Calculated properties

ordered Sc0.75In0.25N in Cmmm, No. 65, In-site Mg, 1-in-4 replacement; PET-MAD-S 1.6 (machine-learned potential); substitution energy E_sub: -1.76 eV
SnSi2Ge3 in P3m1, Al substituting for Sn, 1 in 4; DFT (PBEsol) (remark: doubtful); substitution energy E_sub: -0.19 eV
ZnGeN2 in R3m, No. 160, N-site O (next to 1 Ge and 3 Zn), biaxially strained by -0.8% in the ordered crystal's own (0001) plane, 1 out of 14; PBE+D3 (remark: doubtful: it includes the strain energy of another functional's geometry); substitution energy E_sub: -1.97 eV
B2PN in P-4m2, O substituting for P, 1 in 8; DFT (PBEsol) (remark: doubtful: it includes the strain energy of another functional's geometry); substitution energy E_sub: -2.57 eV
TaWS2Se2 in P3m1, No. 156, S-site P (next to 3 W), 1-in-8 replacement; r²SCAN+D3(BJ); substitution energy E_sub: 1.76 eV
K2CdSe2O6 in R-3m, No. 166, Se-site Bi, 1-in-8 replacement; DFT (PBEsol); substitution energy E_sub: 2.20 eV
ZrSiC2 in P3m1, No. 156, Zr-site Sc (site 1 of 2), 1-in-8 replacement; MACE-MPA-0 (machine-learned potential); substitution energy E_sub: 0.35 eV
ordered In0.5Ga0.5Se in P-6m2, No. 187, Ga-site Al, 1-in-8 replacement; PBE+D3(BJ); substitution energy E_sub: -0.23 eV
WGeSi in C2/m, No. 12, Ge-site In, 1-in-12 replacement; DFT (r2SCAN); substitution energy E_sub: 1.13 eV
rock-salt NaH, Na-site Sn, 1-in-16 replacement; DFT (PBEsol); substitution energy E_sub: 3.12 eV
rock-salt ZrN in Fm-3m, Nb substituting for Zr, 1 in 16; DFT (r2SCAN); substitution energy E_sub: 1.61 eV
Ti3CrN4 in P4/mmm, No. 123, N-site Cl (next to 6 Ti), 1-in-16 replacement; DFT (r2SCAN); substitution energy E_sub: 4.18 eV